Task: estimate the PBE0 result for a (010) slab of orthorhombic BaH2 (4.1 Å thick film).
Answer: computed lowest direct bandgap 4.189 eV

Q: What does PBEsol give for a (110) slab of ZrCoBi (space group #216) (4.3 Å thick film)?
A: The computed lowest direct bandgap is 0.426 eV.

Q: What does HSE06@PBE give for WMoO6 (space group #6)?
A: The computed lowest direct bandgap is 3.983 eV.

Q: What does HSE06@PBE give for the (100) surface of LiBeP (space group P4/nmm) (9.0 Å film)?
A: The computed lowest direct bandgap is 2.291 eV.

Q: What does PBE give for a (11-20) slab of Ga3Al2P5 (space group #160) (7.8 Å thick film)?
A: The computed lowest direct bandgap is 1.618 eV.

Task: estimate the PBE0+D4 result for CdHgSeTe (space group P3m1).
Answer: computed lowest direct bandgap 0.713 eV

Task: estimate the PBE0@PBE result for HfZrS4 (space group C2/m).
Answer: computed lowest direct bandgap 2.333 eV

Experiment gives bulk Ga0.5In0.5P (alloy, F-43m) a band gap of 1.9 eV (298 K, direct, random alloy (disordered Ga/In)).
Q: What does HSE06@PBE give for a (110) slab of chalcopyrite InGaP2 (4.0 Å thick film)?
A: The computed lowest direct bandgap is 2.734 eV.

Task: estimate the HSE06@PBE result for the (11-20) surface of Ga2AlPAs2 (space group P3m1) (7.9 Å film).
Answer: computed lowest direct bandgap 2.137 eV

Task: estimate the PBE result for a (11-20) slab of In2PAs (space group #156) (8.4 Å thick film).
Answer: computed lowest direct bandgap 1.328 eV

Q: What does PBEsol+D3(BJ) give for In4AlAs5 (space group #160) (remark: doubtful: the gap is so narrow that the bands may be crossed or inverted)?
A: The computed lowest direct bandgap is 0.028 eV.

Experiment gives AlN (P63mc) a band gap of 6.2 eV (2H, direct).
Q: What does HSE06@PBE give for wurtzite AlN (space group #186)?
A: The computed lowest direct bandgap is 5.600 eV.

Q: What does HSE06+D3(BJ) give for Zn2PI (space group R3m)?
A: The computed lowest direct bandgap is 1.722 eV.

In experiments on bulk PbSe (rocksalt, Fm-3m), the smallest direct gap is 0.29 eV (300 K, direct).
Task: estimate the r2SCAN result for the (110) surface of rock-salt PbSe (space group Fm-3m) (19.2 Å film).
Answer: computed lowest direct bandgap 0.329 eV

Q: What does revPBE give for a (11-20) slab of GaAl2P3 (space group #156) (5.8 Å thick film)?
A: The computed lowest direct bandgap is 0.558 eV.

In the lab, bulk GeO2 (rutile, P42/mnm) shows a band gap of 4.6 eV.
Q: What does PBE give for a (100) slab of α-PbO2-type GeO2 (space group #60) (6.5 Å thick film)?
A: The computed lowest direct bandgap is 2.268 eV.